We ran r2SCAN on CaRuCuSi2 in I-4m2, #119 and found that its E_f is -0.55 eV/atom.

We ran HSE06 on ordered LaSe1.5S0.5 in Imm2, #44 and found that its E_f is -1.93 eV/atom.

We ran vdW-DF-cx on AlGeTe3 in P-31m (remark: doubtful: it includes the strain energy of another functional's geometry) and found that its E_f is -0.22 eV/atom.

When ordered PbS0.5Se0.5 in I41/amd, #141 is calculated with LDA (remark: doubtful: it includes the strain energy of another functional's geometry), the E_f is -0.54 eV/atom.

We ran PBEsol on Zn3Hg5Se4Te4 in Cm, #8 and found that its E_f is -0.27 eV/atom.

When Sr2Pd4CuGa3 in P-4m2, #115 is calculated with MS-B86bl, the E_f is -0.63 eV/atom.

We ran MACE-MPA-0 (machine-learned potential) on TaNb5Mo6 in Immm, #71 and found that its E_f is -0.13 eV/atom.

We ran PET-MAD-S 1.6 (machine-learned potential) on a freestanding sheet of Lu2CAt2 in P-3m1, #164 (1-layer slab) (remark: doubtful: it includes the strain energy of another functional's geometry) and found that its E_f is -1.05 eV/atom.

We ran HSE06 on Pd5Al2 in C2/c, #15 (remark: doubtful: it includes the strain energy of another functional's geometry) and found that its E_f is -0.84 eV/atom.

Measurements on Mg2C3 (Pnnm) find a formation enthalpy of 79.5 kJ/mol (298 K). We ran LDA on alpha-Mg2C3 and found that its E_f is 0.27 eV/atom.

When TiCu2Ni3 in Imm2, #44 is calculated with r2SCAN, the E_f is -0.12 eV/atom.

When Ti5Pt in Cmmm, #65 is calculated with PBEsol, the E_f is -0.36 eV/atom.

We ran SG4 on Ti3TaMo8 in Immm, #71 and found that its E_f is -0.16 eV/atom.

When Sr4Ca6PdIr3 in P1, #1 is calculated with LDA (remark: doubtful: it includes the strain energy of another functional's geometry), the E_f is -0.29 eV/atom.

When LaRuCoB2 in I-4m2, #119 is calculated with BLYP (remark: doubtful: it includes the strain energy of another functional's geometry), the E_f is -0.48 eV/atom.

When Ta3W3Al2 in R32, #155 is calculated with SCAN (remark: doubtful: it includes the strain energy of another functional's geometry), the E_f is -0.12 eV/atom.